Calculated properties

[SCAN] WO3 (P4/nmm), P substituting for O (next to 1 W), 1 in 24 (remark: doubtful: the moment doesn't fit the electron count, so bands are partly filled on this k-mesh): net spin magnetisation per cell = 1.222 μB, largest on-site spin moment = 0.469 μB
[PET-OMat-S (machine-learned potential)] PtPdSi2 (Pmc21): lowest zone-centre optic mode frequency (negative when imaginary) = 36.57 1/cm
[SCC-DFTB (tight binding)] 4H hexagonal metallic silver, (10-10) facet, 7.6 Å film: γ_surf = 1.12 J/m2; vs observed: Ag (Fm-3m): mean surface energy 1.14 J/m² (crystal-vapour)
[GGA-PBE] α-cristobalite silicon(IV) oxide (P41212), (001) facet, 8.9 Å film: mean nearest-neighbour distance = 1.607 Å, slab thickness between the outermost nuclei = 8.123 Å, minimum atomic pair distance r_min = 1.533 Å
[r2SCAN+D3(BJ)] Ta3B4 (Immm), F substituting for B (9-fold site), 1 in 20: average DOS within approximately ±0.4 eV of the Fermi level = 0.248 states/eV per atom
[WC] beta-TaNO (P21/c), (010) surface, 10.1 Å film (remark: doubtful: it includes the strain energy of another functional's geometry): γ_surf = 3.22 J/m2
[GGA-PBEsol] ThPt2Si2 (Immm), under -1.2% of biaxial strain in the (100) plane: average DOS within approximately ±0.4 eV of the Fermi level = 0.513 states/eV per atom
[GGA-PBEsol] 15R-SiC (R3m), neutral C vacancy (site 1 of 5), 40-atom cell, C-rich: ΔE_f = 3.94 eV